Calculated properties

KBH$_{4}$ [P4$_{2}$/nmc] was studied in r²SCAN shifted to the HSE06 gap, where its onset of direct absorption at 1 per μm equals 7.71 eV, its computed onset above band gap equals 0.30 eV, its onset of direct absorption at 10 per μm equals 7.83 eV, its direct absorption at 589 nm equals 0.00 per μm and its efficiency of an ideal solar cell 0.5 μm thick by direct absorption equals 0.0 %.
Within r²SCAN+rVV10 shifted to the HSE06 gap, TlRbCsBr$_{3}$ [P2$_{1}$/m] is found to have a refractive index at 589 nm (along b) of 1.80, a refractive index at 589 nm (at 37° from a) of 1.83 and a refractive index at 589 nm (at 24° from c) of 1.85.